hybrid DFT (HSE06) run on nitrided SiO2 on the (0001) and (000-1) faces of 4H-SiC, Si atom (bonded to 3 O at 1.62 to 1.63 Å and 1 C at 1.88 Å; 1.1 Å into the amorphous SiO2 from the interface at the C face (000-1) of 4H-SiC) in a stack (remark: one small model of the interface) finished: IAO partial charge on Si in the ground state = 1.68 e
hybrid DFT (HSE06) run on model structure 2 for the SiO2-on-Si(001) system, Si atom (bonded to 1 O at 1.64 Å and 3 Si at 2.36 to 2.40 Å; 2.3 Å into the Si from the interface) in a stack (remark: one small model of the interface) finished: IAO partial charge on Si in the ground state = 0.53 e
hybrid DFT (HSE06) run on SiO2 on Si0.75Ge0.25(110) pseudomorphic to Si, Si atom (bonded to 4 O at 1.61 to 1.63 Å; 4.9 Å from the defect's centre; 5.0 Å into the amorphous SiO2 from the interface) at a Si dangling bond (backed by three O) (charge 0; spin moment 1 μB; 4.3 Å into the amorphous SiO2 from the interface) in a stack (remark: one small model of the interface) finished: IAO partial charge on Si in the ground state = 1.84 e
hybrid DFT (HSE06) run on interface model of monoclinic ZrO2(001) on a-SiO2, Si atom (bonded to 4 O at 1.62 to 1.66 Å; 0.6 Å into the amorphous SiO2 from the interface) in a stack (remark: one small model of the interface) finished: IAO partial charge on Si in the ground state = 1.75 e